With PBEsol+SOC, we obtain for tetragonal GaPtLa2 (P4/mmm) a mean Fermi velocity of 3.709 10⁵ m/s.

With GGA-PBEsol, we obtain for rhombohedral CdLuPO (R-3m) a bulk modulus of 99 GPa.

With TM, we obtain for tetragonal NiIrW2 (P4/mmm) an energy of formation of -0.08 eV/atom.

Calculations on trigonal Be2MgAs2 (P-3m1) with PET-OMat-S (machine-learned potential) yield an energy of formation of -0.33 eV/atom.

With PET-OMAD-S (machine-learned potential), we obtain for tetragonal ScKO2 (P4/nmm) a mean lattice thermal conductivity at 300 K of 4.913 W/(m K), a lattice thermal conductivity across the c axis at 300 K of 6.030 W/(m K), a lattice thermal conductivity along the c axis at 300 K of 2.678 W/(m K) and a mean lattice thermal conductivity at 300 K with a single isotope of each element of 4.930 W/(m K).

Calculations on orthorhombic AlGaZn2Sc (Imm2) with PET-OMat-S (machine-learned potential) yield a shear modulus (Hill average) of 40.17 GPa, a Young's modulus (Hill average) of 103.2 GPa, a Poisson's ratio (Hill average) of 0.284, a longitudinal speed of sound in a polycrystal of 5.066 km/s, a transverse speed of sound in a polycrystal of 2.782 km/s and an elastic Debye temperature of 356.1 K.

Calculations on tetragonal Sn2Mg4BaSi (P4/mmm) with GGA-PBEsol yield an energy of formation of -0.37 eV/atom.

With AM05, we obtain for orthorhombic Sn2GePb5 (Cmm2) a volume of 37.5 Å³/atom.

With HSE, we obtain for tetragonal K4OBrI (I4mm) a density of 2.667 g/cm³, a mean distance to the nearest neighbour of 2.851 Å, a lattice constant a of 5.244 Å, a lattice constant c of 17.17 Å and a mean distance from the K site to its first shell of neighbours of 2.603 Å.

With LAK, we obtain for trigonal InCdCrF6 (P312) a net moment of 0.33 μB/atom.

With DFT-LDA, we obtain for monoclinic SnZnCu2S2TeSe (Cm) an energy of formation of -0.39 eV/atom.

Calculations on orthorhombic CoCaOS (Cmc21) (sheared by +4.5% between the [010] and [100] axes) with HISS yield a computed band gap of 4.05 eV.

With MACE-MPA-0 (machine-learned potential), we obtain for rhombohedral InAgLi2Cl6 (R3) (remark: without LO-TO splitting) a top optical phonon of 273 cm-1.

With GGA-PBEsol, we obtain for rhombohedral Ga2Zn2O5 (R3m) a hole mass (harmonic mean over directions) of 1.170 m_e, a shear modulus (Hill average) of 51.05 GPa, a Young's modulus (Hill average) of 139.6 GPa, an elastic constant C11 of 247.2 GPa and an elastic constant C12 of 169.1 GPa.

With r²SCAN, we obtain for tetragonal SnAgCuBeTe4 (I-4) a density of 5.879 g/cm³, a mean distance to the nearest neighbour of 2.556 Å, a lattice constant a of 6.182 Å, a lattice constant c of 11.97 Å, a mean distance from Cu to its 4 nearest neighbours of 2.588 Å and a mean distance from Ag to its 4 nearest neighbours of 2.770 Å.

Calculations on cubic V2RbCsN4 (F-43m) (+1% uniaxial deformation along [110]) with r²SCAN yield an energy relative to the unstrained cell of 0.701 meV/atom and a uniaxial stress, positive in tension of 1.272 GPa.